{"formula": "HfO₄Si", "sg": "I4₁/amd", "case": "Ti replacing Hf next to Y replacing Hf (Ti_Hf–Y_Hf), charge -1, atom: Y with 8 O at 2.22 to 2.41 Å, part of the defect", "xc": "HSE06 ΔSCF on r2SCAN geometries", "remark": "such values missed their lab check, which had only other elements", "Y 3d core-level shift with respect to Y_Hf in the -1 charge state [eV]": 0.05}
{"formula": "m-HfO₂", "case": "S replacing O next to Y replacing Hf (S_O–Y_Hf), charge +1, on the O site with 3 Hf at 2.04 to 2.14 Å, atom: Y with 6 O at 2.12 to 2.32 Å and 1 S at 2.71 Å, part of the defect", "xc": "HSE06 ΔSCF on r2SCAN geometries", "remark": "such values missed their lab check, which had only other elements", "Y 3d core-level shift with respect to Y_Hf in the -1 charge state [eV]": 0.84}
{"formula": "cubic O₃Y₂", "sg": "Ia-3", "case": "Hf replacing Y next to the O vacancy (Hf_Y–V_O), charge -1, on the Y site with 6 O at 2.25 to 2.33 Å, atom: Y with 5 O at 2.26 to 2.33 Å, 2.3 Å from the defect", "xc": "PBEsol ΔSCF on r2SCAN geometries", "remark": "such values missed their lab check, which had only other elements; less sure, as charge may have moved towards the hole", "Y 3d BE shift referenced to the same crystallographic site in the pristine host [eV]": -0.88, "Y 3d XPS chemical shift vs. the mean of all yttrium sites in the defect-free crystal [eV]": -0.81}
{"formula": "AlN", "case": "Y replacing Al next to a H interstitial (Y_Al–Hᵢ), charge -1, atom: Y with 1 H at 1.96 Å and 5 N at 2.18 to 2.92 Å, part of the defect", "xc": "r2SCAN ΔSCF", "remark": "such values missed their lab check, which had only other elements", "Y 3d core-level shift with respect to Y_Al in the 0 charge state [eV]": -0.90, "initial-state contribution to the Y 3d core-level shift relative to substitutional Y on the Al site in charge state 0 [eV]": -0.86, "final-state contribution to the Y 3d core-level shift relative to Y on the Al site in charge state 0 [eV]": -0.04}